Simulation summary

Fe6AlGe in P-6m2, neutral Ge-on-Fe antisite (site 2 of 2), 24-atom cell, from the pure elements
functional: GGA-PBEsol
defect formation enthalpy ΔH_f: 0.41 eV

monoclinic CoRhAs2 (010) in No. 11, d_slab = 3.5 Å
functional: GGA-PBEsol
E_vac − E_F: 4.96 eV

tetragonal La2Pt3AgSi4 in No. 115, neutral Si monovacancy (site 1 of 3), 40 atoms per supercell, pure elements as reference
functional: GGA-PBEsol
defect formation enthalpy ΔH_f: 2.19 eV

orthorhombic Ca3InNSb2 in No. 71, neutral In monovacancy, 35 atoms per supercell, pure elements as reference
functional: PET-OMAD-S (machine-learned potential)
defect formation enthalpy ΔH_f: 1.83 eV